Calculated properties

SrP6 (strontium phosphide) (Pm-3m) by r²SCAN → formation energy from the elements 0.49 eV per atom
Hf-Ru-Al compound Hf2RuAl3 (P63/mmc), +3.6% uniaxial deformation along [11-20] by r2SCAN+SOC → volume per atom 17.0 Å³ per atom
cubic ReO3 (Pm-3m) by PET-MAD-S 1.6 (machine-learned potential) → shear modulus (VRH average) 130.5 GPa, modulus of elasticity (Hill average) 334.3 GPa, Poisson's ratio ν_H in the Hill approximation 0.281, longitudinal sound speed in the polycrystalline material 7.611 km/s, v_t (polycrystal) 4.200 km/s, Debye temperature (elastic) 590.4 K [measured: shear modulus 110.4 GPa (cubic, 300 K, Hill average from single-crystal elastic constants, ultrasonic pulse), Poisson's ratio 0.212 (cubic, 300 K, Hill average from single-crystal elastic constants, ultrasonic pulse), Debye temperature 576.1 K (cubic, single crystal, 293 K, from elastic constants, from Hill average of single-crystal elastic constants, resonance)]
Ti-Tc-Pt-Al compound TiTcPtAl (F-43m) by GGA-PBEsol → formation energy from the elements -0.85 eV per atom
TaTiNbMo5 (I4mm) by optPBE-vdW → volume per atom 16.4 Å³ per atom
Sr-Ag-Sn compound SrAgSn (P-62m) by HSE12s → volume per atom 27.3 Å³ per atom
Ir-Zn-Al-Ga compound Ir6Zn3Al2Ga (Cmmm) by r²SCAN → formation energy from the elements -0.58 eV per atom
Sr-Cu-Bi compound SrCuBi (P4/nmm) by SevenNet-0 (machine-learned potential) → volume per atom 28.0 Å³ per atom
RuIr4Si5 (ruthenium iridium silicide) (Cmmm), cell parameters taken from RuCo4Si5 by GGA-PBEsol → mean nearest-neighbour (NN) spacing 2.399 Å, mean distance d_avg of the 14 nearest atoms from the Ir site 2.583 Å
TiNiGe (P-62m), at 5 GPa by N12 → volume per atom 13.1 Å³ per atom
Zr2S3Se (Fmm2) by rVV10 → calculated energy band gap 0.00 eV
KNa2AsO4 (I-42m) by PBEsol+U+D3(BJ) (remark: doubtful) → hole conductivity effective mass (directional harmonic mean) 4.128 m_e